{"formula": "lithium manganese fluoride (Li3MnF6)", "sg": "P1, No. 1", "xc": "r2SCAN+U, an upper bound", "barrier to reversing the polarisation [meV per atom]": 27.6}
{"formula": "lead iron niobium oxide (Pb2FeNbO6)", "sg": "I4mm, No. 107", "xc": "r2SCAN+U, an upper bound", "barrier to reversing the polarisation [meV per atom]": 13.2}
{"formula": "rhombohedral BiFeO3", "sg": "R3c, No. 161", "xc": "r2SCAN+U, an upper bound", "barrier to reversing the polarisation [meV per atom]": 61.8}
{"formula": "Bi8Fe5Cr3O24", "sg": "P1", "xc": "r2SCAN+U, an upper bound", "barrier to reversing the polarisation [meV per atom]": 4.6}